{"formula": "Sr3SbBr3", "sg": "Pmma", "case": "Se on Br's site", "xc": "the study of a defect (r2SCAN, along one configuration coordinate)", "Huang-Rhys factor of the defect": 24.2, "acceptor emission bandwidth at RT [eV]": 0.33}
{"formula": "AlAs", "case": "Ge atom occupying an As lattice site (Ge(As))", "xc": "the study of a defect (r2SCAN+rVV10, along one configuration coordinate)", "Huang-Rhys factor of the defect": 7.8, "acceptor emission bandwidth at RT [eV]": 0.32}
{"formula": "AgAlSnSe4", "sg": "I-4, tetragonal", "case": "Be atom occupying an Al lattice site (Be(Al))", "xc": "the study of a defect (r2SCAN, along one configuration coordinate)", "Huang-Rhys factor of the defect": 28.0, "acceptor emission bandwidth at RT [eV]": 0.42}
{"formula": "CO2", "sg": "Cmce, orthorhombic", "case": "N atom occupying an O lattice site (N(O))", "xc": "the study of a defect (r2SCAN+rVV10, along one configuration coordinate)", "Huang-Rhys factor of the defect": 4.4, "acceptor emission bandwidth at RT [eV]": 0.62}
{"formula": "GaTeCl", "sg": "Pnnm, orthorhombic", "case": "Zn atom occupying a Ga lattice site (Zn(Ga))", "xc": "the study of a defect (r2SCAN+rVV10, along one configuration coordinate)", "Huang-Rhys factor of the defect": 53.0}
{"formula": "RbZn2GaSe3S", "sg": "C2/c, monoclinic", "case": "As atom occupying a Se lattice site (As(Se))", "xc": "the study of a defect (r2SCAN, along one configuration coordinate)", "Huang-Rhys factor of the defect": 15.1}